Simulation summary

1. orthorhombic BiS3Sb (Pnma), holes in the valence band: HSE06 + SOC Seebeck coefficient at 900 K (doping 1e+18 per cm³) 754 μV/K, Seebeck coefficient at 900 K (doping 1e+19 per cm³) 569 μV/K, Seebeck coefficient at 900 K (doping 1e+20 per cm³) 371 μV/K, Seebeck coefficient at 900 K (doping 1e+21 per cm³) 180 μV/K
2. rhombohedral LaO3Sc (R-3c): r2SCAN nearest neighbours (Sc–O) 2.09 Å, nearest neighbours (La–O) 2.36 Å
3. orthorhombic MgSe2Zn (Pmn2_1): r²SCAN and r²SCAN+rVV10 electronic permittivity 5.19, ionic permittivity 2.72, refractive index 2.28, birefringence 0.043, reflectance below the gap 0.152, electronic polarisability 13.5 Å³ per formula unit
4. TeO2 (Pmc21): r²SCAN+rVV10 nearest neighbours (Te–O) 1.85 Å
5. gittinsite (CaO7Si2Zr): r2SCAN calculated least direct gap 5.39 eV
6. half-Heusler ErNiSb: r2SCAN mean on site force constant (Er) 152 N/m, mean on site force constant (Ni) 97 N/m, mean on site force constant (Sb) 151 N/m
7. monoclinic Be2Se3Zn (Cc), holes in the valence band: r²SCAN + SOC Seebeck coefficient at 600 K (doping 1e+18 per cm³) 605 μV/K, Seebeck coefficient at 600 K (doping 1e+19 per cm³) 408 μV/K, Seebeck coefficient at 600 K (doping 1e+20 per cm³) 222 μV/K, Seebeck coefficient at 600 K (doping 1e+21 per cm³) 90 μV/K
8. orthorhombic PSTb (Pnma), at 300 K: r2SCAN lattice thermal conductivity 6.3 W/(m K), isotopically pure lattice thermal conductivity 6.4 W/(m K), lattice thermal conductivity in 100 nm grains 4.4 W/(m K), lattice thermal diffusivity 3.4 mm²/s, isochoric heat capacity 1.86 MJ/(m³ K), heat capacity weighted anharmonic linewidth percent of frequency 0.90
9. double perovskite Ca2MgO6W, at 300 K: r2SCAN frequency below which heat is carried (50%) 72 cm-1, frequency below which heat is carried (90%) 209 cm-1
10. orthorhombic Ba2Mn2O5 (Pbam), at 300 K: r²SCAN+U lattice thermal conductivity within one 100 nm grain (a) 3.7 W/(m K), lattice thermal conductivity within one 100 nm grain (b) 3.3 W/(m K), lattice thermal conductivity within one 100 nm grain (c) 5.3 W/(m K)
11. minyulite (KAl2(PO4)2(OH)·4H2O): r²SCAN+rVV10 rms displacement along one axis at 298 K (K) 0.128 Å, rms displacement along one axis at 298 K (Al) 0.074 Å, rms displacement along one axis at 298 K (H) 0.169 Å, rms displacement along one axis at 298 K (P) 0.070 Å, rms displacement along one axis at 298 K (O) 0.098 Å
12. tetragonal Co2N4Sr5 (P4/ncc): r2SCAN vibrational free energy (50 K) 43 meV/atom, vibrational free energy (100 K) 40 meV/atom, vibrational free energy (200 K) 23 meV/atom, vibrational free energy (298 K) -3 meV/atom, vibrational free energy (600 K) -124 meV/atom, vibrational free energy (1000 K) -342 meV/atom